We ran transition-state theory with Eckart tunneling on r2SCAN-D4//ωB97X-D3(BJ) on the gas-phase ligand exchange Cu(iPr-amd) + AlCl3 → CuCl + Al(iPr-amd)Cl2 (iPr-amd: N,N'-diisopropylacetamidinate) (remark: not checked against measurements; in ωB97M-V at 300 °C it's limited by collisions, so only an upper bound; overstated, as the saddle lies below the reactants; the pair may be trapped as a complex) and found that its log₁₀ of the rate coefficient in cm³ molecule⁻¹ s⁻¹ at 100 °C in the high-pressure limit is -9.6, its log₁₀ of the rate coefficient in cm³ molecule⁻¹ s⁻¹ at 200 °C in the high-pressure limit is -9.6, its log₁₀ of the rate coefficient in cm³ molecule⁻¹ s⁻¹ at 300 °C in the high-pressure limit is -9.5 and its log₁₀ of the rate coefficient in cm³ molecule⁻¹ s⁻¹ at 400 °C in the high-pressure limit is -9.5.
We ran B3LYP-D4/C-PCM on the oxidation of Si(SiH3)2(OH)-SiH3 (a cluster analogue of silicon) at its Si-Si linkage by H2O2 plus NH3 in aqueous media (3 further explicit waters, etchant at 1 mol/L, its parts already together, multistep oxidation) (remark: this method missed its lab check) and found that its ΔG at 25 °C from the lower to the upper of the two points defining the ωB97M-V barrier is 61.2 kJ mol⁻¹.